Simulation summary

r2SCAN + SOC predicts that Mn4Co7As6 (No. 229) has a spin-only saturation magnetization μ₀M_s of 1.27 T.
r2SCAN+rVV10 predicts that Ba6SbTe2I3 (No. 12) has a Ba 5d partial density of states at the Fermi level per eV per Ba atom of 0.68, a Sb 5s partial density of states at the Fermi level per eV per Sb atom of 0.001, a Sb 5p partial density of states at the Fermi level per eV per Sb atom of 0.055, a Te 5s partial density of states at the Fermi level per eV per Te atom of 0.001, a Te 5p partial density of states at the Fermi level per eV per Te atom of 0.033 and an I 5p partial density of states at the Fermi level per eV per I atom of 0.031.
DFT (r2SCAN) predicts that W2Ir2PtB5 (No. 44) has an abs. cross section per particle volume (small sphere in water, 400–700 nm) of 12 μm²/μm³ and an abs. cross section per particle volume (small sphere in water, 700–1350 nm) of 4.9 μm²/μm³.
DFT (r2SCAN) gives scheelite-type SrZnF4 a mean net atomic charge of Sr from Bader analysis of 1.73 e, a mean net atomic charge of Zn from Bader analysis of 1.49 e and a mean net atomic charge of F from Bader analysis of -0.81 e.
DFT (r2SCAN) gives Na6PdP2 (No. 166) a mean net atomic charge of Na from Bader analysis of 0.78 e, a mean net atomic charge of Pd from Bader analysis of -0.92 e and a mean net atomic charge of P from Bader analysis of -1.87 e.
r2SCAN+rVV10 gives monoclinic europium diiodide a conduction-band effective mass of 1.00 m_0.
hybrid DFT (HSE06) predicts that LiYb2Fe2N3 (No. 15) has a calculated bandgap of 0.63 eV.
DFT (r2SCAN) predicts that Ni6RuPt (No. 123) has a Bader volume averaged over Ni sites of 10.5 Å3, a Bader volume averaged over Ru sites of 14.2 Å3 and a Bader volume averaged over Pt sites of 16.8 Å3.
DFT (r2SCAN) predicts that VCr2Mn (Immm) has a resistivity–mean free path product along the worst axis of 44.8 ×10⁻¹⁶ Ω m².
r2SCAN+rVV10 shifted to the HSE06 gap gives K2MnHf2Te6 (No. 12) an a-axis refractive index at 589 nm of 2.74, a refractive index at 589 nm for light polarized along b of 2.72 and an index of refraction at 589 nm for light polarized perpendicular to the ab-plane of 2.95.
DFT (r2SCAN) predicts that V4MoRu3 (No. 47) has a saturation magnetisation μ_0M_s of 0.15 T and a Fermi-level spin polarization of 64 %.
r2SCAN+rVV10 shifted to the HSE06 gap predicts that Ba3BAsS7 (No. 62) has a long-wavelength refractive index of 2.21, an ε_inf of 4.89, a real refractive index (589 nm) of 2.31, a static electronic birefringence of 0.098, a birefringence Δn at 589 nm of 0.127 and an energy at which direct absorption first reaches 1 per micrometre of 2.94 eV.
DFT (r2SCAN) gives Y2SnS (No. 166) a bulk modulus B of 66 GPa.
r2SCAN+U+rVV10 gives PuTiI4 (C2/m) a site-resolved magnetic moment (Pu) of 5.43 μ_B and a site-resolved magnetic moment (Ti) of 1.84 μ_B.
r2SCAN+rVV10 gives Mn2RhTe6 (No. 162) a bulk modulus B of 40 GPa.
DFT (r2SCAN) predicts that VMn2B4 (No. 71) has a shortest B–B bond length of 1.73 Å, a shortest Mn–B distance of 2.14 Å and a shortest V–B distance of 2.28 Å.